First-principles data

formula  space group  method  result
AgAu  #166  PET-OMat-S (machine-learned potential)  Hill shear modulus 18.52 GPa; modulus of elasticity (Hill average) 52.57 GPa; ΔE relative to I41/amd 24.12 meV per atom; Poisson's ratio from the Hill-averaged bulk and shear moduli 0.419; longitudinal acoustic velocity (polycrystalline average) 3.068 km/s; transverse elastic wave velocity in the polycrystal 1.142 km/s
Al2GaInAu4S8  #38  mBJ  median photon energy hν for optical transitions 6.247 eV